Simulation summary

We ran HSE on orthorhombic Ba₂OICl (Ima2) and found that its calculated E_gap is 4.3 eV. We ran HSE on orthorhombic SnSrS₃ (Pnma) and found that its calculated E_gap is 1.6 eV. We ran HSE on AgIn2S3I (Cm) and found that its calculated E_gap is 1.7 eV. We ran r²SCAN on orthorhombic NiCuTl₂Cl₆ (Cmmm) and found that its calculated E_gap is 0.4 eV. We ran r²SCAN on triclinic OsLiO₄ (P1̄) and found that its calculated E_gap is 1.2 eV. We ran r²SCAN on LaNb3O6 (R32) and found that its calculated E_gap is 1.5 eV. We ran r²SCAN+U on orthorhombic manganese(II) oxide (Pmmn) and found that its calculated E_gap is 0.8 eV. Experimentally, MnO (manganosite, Fm-3m) has a band gap of 3.6 eV. We ran DD-r²SCANH with spin-orbit coupling on rhombohedral AuLiCl₂ (R3̄m) and found that its calculated E_gap is 5.0 eV.